DFT results

compound & space group & system & method & remark & result \\
\hline
YAg8 & I4/mmm & (110) surface, 12.4 Å film & r2SCAN & - & γ_surf 0.93 J/m^2 \\
HfTiBi & Pnma & (010) surface, 7.6 Å film & rev-vdW-DF2 & - & calculated electronic band gap 0.00 eV \\
TiW2Al5 & P4/mmm & neutral Ti vacancy, 32-atom cell, from the pure elements & r2SCAN & - & E_form 1.48 eV \\
PdTiZr2Te8 & - & isolated sheet & PBEsol & - & WF 4.67 eV \\
trigonal Al2TaHf3C2 & No. 156 & Zr_Hf center (site 2 of 3), 1 in 12 & HSE06 & - & average DOS within approximately ±0.4 eV of the Fermi level 0.258 states/eV per atom \\
trigonal Cu2ThP2 (11-20) surface & No. 164 & 4.0 Å film & HSE12s & doubtful: it includes the strain energy of another functional's geometry & γ_surf 0.96 J/m^2 \\
tetragonal VNb2Si2 & No. 127 & - & BEEF-vdW & - & average DOS within approximately ±0.2 eV of the Fermi level 0.762 states/eV per atom \\
SnSi3 & P3m1 & neutral Sn vacancy (site 2 of 2), 32-atom cell & HSE06 & doubtful: a label or description may not fit the structure that was computed & average DOS within approximately ±0.4 eV of the Fermi level 0.095 states/eV per atom \\